Task: estimate the GGA-PBEsol result for tetragonal Na₃SeO₄F (space group I4/mcm).
Answer: V/N 12.9 Å^3/atom